Computed values

| compound | symmetry | system | functional | calculated bandgap energy [eV] | measured |
|---|---|---|---|---|---|
| ordered GeS0.5Te0.125Se0.375 | #8 | - | HSE06 hybrid DFT | 1.12 | - |
| chalcopyrite CuInSe2(110) surface | - | 10.2 Å thick film | revPBE+D3 | 0.62 | bulk CuInSe2 (chalcopyrite, I-42d): band gap = 1.04 eV |
| ordered In0.5Ga0.5As0.5Sb0.5(11-20) surface | #160 | 8.8 Å thick film | DFT-LDA | 0.74 | - |
| HfSiC2 | #156 | - | r2SCAN meta-GGA | 1.15 | - |
| ordered Hf1.5Ti0.5CN | #99 | - | r2SCAN meta-GGA | 0.00 | - |
| PbCd4S5(010) surface | #12 | 3.9 Å thick film | PBE0@PBE | 3.47 | - |
| B6N3AsP2 | #157 | - | GGA-PBEsol | 0.30 | - |
| AlScO3 | #155 | - | HSEsol | 6.31 | - |